According to r2SCAN+D3(BJ), hexagonal ScAlB4 (P6/mmm, no. 191) (1/1 superlattice) has an average DOS within approximately ±0.4 eV of the Fermi level of 0.175 states/eV per atom, a polarization-averaged intraband plasma energy of 5.925 eV, an ωp (basal plane) of 5.159 eV, a bare c-axis plasma frequency ωp,c of 7.216 eV, a ρ × λ (directional average) of 11.86 10⁻¹⁶ Ω m² and a bulk resistivity × MFP, basal plane of 15.61 10⁻¹⁶ Ω m².
According to HSE, monoclinic Sc3IrPt2 (C2/m, no. 12) (remark: doubtful: the cells may differ in a second way, such as a distortion that only some of them made, so their differences needn't come from the stated change) has an average DOS within approximately ±0.4 eV of the Fermi level of 0.435 states/eV per atom.
At the N12 level, trigonal CrHfAs2 (P-3m1, no. 164) shows an average DOS within approximately ±0.4 eV of the Fermi level of 0.559 states/eV per atom and a largest single-site spin moment (m_max) of 2.255 μ_B.
At the AM05 level, monoclinic ScTe2 (C2/m, no. 12) shows an average DOS within approximately ±0.4 eV of the Fermi level of 0.364 states/eV per atom.